First-principles data

a-In–Ga–Zn–O with cation ratio In:Ga:Zn = 10:1:1, In atom (bonded to 6 O; 3.55 Å from the defect) at interstitial H (charge -1; as H on metal; nearest metals In at 1.8 Å, In at 1.8 Å, In at 3.2 Å, In at 3.3 Å and In at 3.5 Å); r²SCAN (remark: such values missed their lab check, which had only other elements; a learned potential made the glass; usually not the lowest form at this charge; includes a lasting rearrangement of the glass); QCC C_Q for In-115 127 MHz; EFG tensor asymmetry 0.53
a-InGaZnO4 at a low density of 5.24 g/cm³, In atom (bonded to 6 O; 2.82 Å from the defect) at interstitial H (charge -1; as a hydroxyl; nearest metals Ga at 2.5 Å, In at 2.6 Å, In at 2.8 Å, In at 2.8 Å and In at 3.1 Å); r²SCAN (remark: such values missed their lab check, which had only other elements; a learned potential made the glass; metals trap two of the electrons, and in HSE06 such forms are almost never as stable as charge +1; the sign means little, as η is near 1); QCC C_Q for In-115 -250 MHz; EFG tensor asymmetry 0.98
amorphous In2O3, In atom (bonded to 6 O at 2.12 to 2.37 Å), defect-free, quenched sample 1; LAK on r2SCAN geometries (remark: such values missed their lab check, which had only other elements; a learned potential made the glass); QCC C_Q for In-115 -156 MHz
a-In–Ga–Zn–O with cation ratio In:Ga:Zn = 2:1:1, In atom (bonded to 5 O; 3.83 Å from the defect) at an O vacancy (charge +2; the missing O was bonded to 2 In and 1 Ga; nearest metals In at 2.2 Å, Ga at 2.7 Å, Zn at 2.7 Å, In at 2.7 Å and Zn at 3.0 Å); HSE06 on r2SCAN geometries (remark: such values missed their lab check, which had only other elements; a learned potential made the glass); QCC C_Q for In-115 -310 MHz
amorphous In-Ga-Zn oxide (In:Ga:Zn = 3:1:2), In atom (bonded to 5 O at 2.09 to 2.19 Å), defect-free, quenched sample 3; LAK on r2SCAN geometries (remark: such values missed their lab check, which had only other elements; a learned potential made the glass; the sign means little, as η is near 1); QCC C_Q for In-115 218 MHz
a-In-Zn-O (cation ratio In:Zn = 2:1), In atom (bonded to 6 O; 3.69 Å from the defect) at an O vacancy (charge 0; the missing O was bonded to 3 In; nearest metals In at 1.4 Å, In at 2.1 Å, In at 2.4 Å, In at 3.3 Å and In at 3.3 Å); LAK on r2SCAN geometries (remark: such values missed their lab check, which had only other elements; a learned potential made the glass); QCC C_Q for In-115 -157 MHz
a-In–Ga–Zn–O with cation ratio In:Ga:Zn = 1:1:2, In atom (bonded to 5 O; 3.82 Å from the defect) at interstitial H (charge +1; as a hydroxyl; nearest metals Ga at 2.3 Å, Zn at 2.4 Å, Ga at 2.7 Å, Zn at 2.9 Å and Ga at 3.6 Å); HSE06 on r2SCAN geometries (remark: such values missed their lab check, which had only other elements; a learned potential made the glass); QCC C_Q for In-115 -330 MHz
a-In-Ga-O (cation ratio In:Ga = 1:1), In atom (bonded to 6 O; 3.05 Å from the defect) at interstitial H (charge -1; as a hydroxyl; nearest metals Ga at 2.4 Å, Ga at 2.5 Å, Ga at 2.5 Å, Ga at 2.8 Å and In at 2.9 Å); HSE06 on r2SCAN geometries (remark: such values missed their lab check, which had only other elements; a learned potential made the glass; it may ionize in a larger cell; metals trap two of the electrons, and in HSE06 such forms are almost never as stable as charge +1; includes a lasting rearrangement of the glass); QCC C_Q for In-115 -268 MHz
a-In–Ga–Zn–O with cation ratio In:Ga:Zn = 4:2:3, In atom (bonded to 6 O; to 5 O without the defect; 2.57 Å from the defect) at interstitial H (charge +1; as a hydroxyl; nearest metals Zn at 2.3 Å, In at 2.6 Å, In at 2.6 Å, Zn at 2.6 Å and In at 3.0 Å); LAK on r2SCAN geometries (remark: such values missed their lab check, which had only other elements; a learned potential made the glass; the structure isn't a minimum in HSE06; includes a lasting rearrangement of the glass); QCC C_Q for In-115 315 MHz
a-In–Ga–Zn–O with cation ratio In:Ga:Zn = 3:1:1, In atom (bonded to 6 O; to 5 O without the defect; 1.95 Å from the defect) at an O vacancy (charge +2; the missing O was bonded to 2 In and 2 Zn; nearest metals In at 2.0 Å, Zn at 2.3 Å, Zn at 2.3 Å, In at 3.0 Å and Zn at 3.4 Å); HSE06 on r2SCAN geometries (remark: such values missed their lab check, which had only other elements; a learned potential made the glass; includes a lasting rearrangement of the glass); QCC C_Q for In-115 -301 MHz
a-In-Zn-O (cation ratio In:Zn = 1:1), In atom (bonded to 6 O at 2.11 to 2.23 Å), pristine structure from quench run 3; LAK on r2SCAN geometries (remark: such values missed their lab check, which had only other elements; a learned potential made the glass; the sign means little, as η is near 1); QCC C_Q for In-115 121 MHz
amorphous In-Ga-Zn oxide (In:Ga:Zn = 2:1:3), In atom (bonded to 6 O; 3.09 Å from the defect) at interstitial H (charge -1; as H on metal; nearest metals Zn at 1.6 Å, Zn at 1.9 Å, Zn at 2.1 Å, Zn at 2.3 Å and Zn at 3.0 Å); LAK on r2SCAN geometries (remark: such values missed their lab check, which had only other elements; a learned potential made the glass; usually not the lowest form at this charge); QCC C_Q for In-115 -142 MHz
a-In-Zn-O (cation ratio In:Zn = 1:3), In atom (bonded to 5 O; 3.26 Å from the defect) at interstitial H (charge -1; as H on metal; nearest metals Zn at 1.7 Å, Zn at 1.7 Å, Zn at 2.5 Å, Zn at 2.7 Å and Zn at 2.8 Å); r²SCAN (remark: such values missed their lab check, which had only other elements; a learned potential made the glass; usually not the lowest form at this charge); QCC C_Q for In-115 -262 MHz; EFG tensor asymmetry 0.14
amorphous In-Zn oxide (In:Zn = 5:1), In atom (bonded to 6 O; 3.76 Å from the defect) at an O vacancy holding one H (charge +1; as H on metal; the missing O was bonded to 1 In and 2 Zn; nearest metals In at 1.8 Å, Zn at 2.1 Å, Zn at 2.7 Å, In at 3.6 Å and In at 3.6 Å); HSE06 on r2SCAN geometries (remark: such values missed their lab check, which had only other elements; a learned potential made the glass); QCC C_Q for In-115 -308 MHz